crystal	space group	theory	hole effective mass (harmonic mean over directions) [m₀]
Pt4S4SeTe3	R3m	rSCAN	1.139